Q: What does PBEsol give for HfP (P63/mmc)?
A: The computed energy band gap is 0.0 eV.